Q: What does DFT (PBEsol) give for Ga3AlGeAs2Se in No. 8?
A: The formation energy is -0.31 eV per atom.

Q: What does DFT-LDA give for SnZn4Se5 in I-4?
A: The formation energy is -0.51 eV per atom.

Task: estimate the DFT (PBEsol) result for TiTaMo4 in Cmmm.
Answer: formation energy -0.18 eV per atom

Task: estimate the RPA@r2SCAN result for WSn2S5Se in No. 156.
Answer: formation energy -0.50 eV per atom

Task: estimate the DFT (PBEsol) result for intermetallic Nb3Mn2Pd in No. 123.
Answer: formation energy -0.16 eV per atom

Task: estimate the PET-OMAD-S (machine-learned potential) result for Ag2CuPS4 in I-4.
Answer: formation energy -0.24 eV per atom

Task: estimate the DFT (PBEsol) result for In2GaAl2N5 (indium gallium aluminum nitride) in No. 44.
Answer: formation energy -0.64 eV per atom

Task: estimate the MACE-MPA-0 (machine-learned potential) result for SnCd4GeO8 in No. 12.
Answer: formation energy -1.45 eV per atom

Q: What does r2SCAN meta-GGA give for intermetallic TiMo3 in No. 123?
A: The formation energy is -0.11 eV per atom.

Task: estimate the DFT-LDA result for intermetallic Ca2AgSn in No. 225.
Answer: formation energy -0.58 eV per atom

Task: estimate the r2SCAN meta-GGA result for AgMgAsO4 in No. 63.
Answer: formation energy -1.64 eV per atom

Q: What does DFT-LDA give for Al3InP2SbAs in No. 38?
A: The formation energy is -0.32 eV per atom.

Q: What does r2SCAN meta-GGA give for intermetallic SrSc2In3 in No. 123?
A: The formation energy is -0.52 eV per atom.

Q: What does HSE06 hybrid DFT give for Ag2SbAlTe4 in No. 82?
A: The formation energy is -0.23 eV per atom.

Task: estimate the PET-MAD-S 1.6 (machine-learned potential) result for Cs2KAt3 in P-3m1 (remark: doubtful: it relaxed to a cell whose proportions differ from the given one's by over 8%).
Answer: formation energy -1.57 eV per atom

Task: estimate the SevenNet-l3i5 (machine-learned potential) result for Pb3ZnSn2S6 (lead zinc tin sulfide) in No. 12.
Answer: formation energy -0.49 eV per atom